| crystal | space group | case | theory | remark | result |
|---|---|---|---|---|---|
| Nb2ZrC3 | P-3m1, no. 164 | same cell size and shape as Hf2ZrC3 | r2SCAN | - | resistivity times mean free path, ρλ (along c) 14.68 10⁻¹⁶ Ω m² |
| VWCO | R3m, no. 160 | - | r2SCAN | doubtful | resistivity times mean free path, ρλ (along c) 98.53 10⁻¹⁶ Ω m² |
| Mo2ZrCN2 | P3m1, no. 156 | same cell size and shape as Hf2ZrCN2 | r2SCAN | - | resistivity times mean free path, ρλ (along c) 21.44 10⁻¹⁶ Ω m² |
| Li3Al2 | R-3m, no. 166 | same cell size and shape as Li3In2 | PBEsol | - | resistivity times mean free path, ρλ (along c) 20.84 10⁻¹⁶ Ω m² |
| AgGa | P-6m2, no. 187 | - | r2SCAN | - | resistivity times mean free path, ρλ (along c) 10.58 10⁻¹⁶ Ω m² |
| Ag2H | P-3m1, no. 164 | - | PBEsol | - | resistivity times mean free path, ρλ (along c) 10.74 10⁻¹⁶ Ω m² |
| CaCu5-type YCu5 | P6/mmm | - | PBEsol | - | resistivity times mean free path, ρλ (along c) 6.328 10⁻¹⁶ Ω m² |
| cubic Laves phase SrIr2 | - | under biaxial strain of -1.5% in the (001) plane | PBEsol | - | resistivity times mean free path, ρλ (along c) 17.79 10⁻¹⁶ Ω m²; energy relative to the unstrained cell 5.292 meV/atom; mean in-plane stress, positive in tension -3.230 GPa |
| Ta2WCN2 | P-6m2, no. 187 | - | r2SCAN | - | resistivity times mean free path, ρλ (along c) 204.1 10⁻¹⁶ Ω m² |
| rock-salt scandium monoarsenide | Fm-3m, no. 225 | under biaxial strain of +2.4% in the (001) plane | PBE | - | resistivity times mean free path, ρλ (along c) 38.72 10⁻¹⁶ Ω m²; energy relative to the unstrained cell 14.74 meV/atom; mean in-plane stress, positive in tension 4.470 GPa |
| Zr2HfCN2 | P-3m1, no. 164 | - | r2SCAN | - | resistivity times mean free path, ρλ (along c) 12.76 10⁻¹⁶ Ω m² |
| CaSi2Ge2 | P-3m1, no. 164 | same cell size and shape as CaAl2Ge2 | PBEsol | - | resistivity times mean free path, ρλ (along c) 17.34 10⁻¹⁶ Ω m² |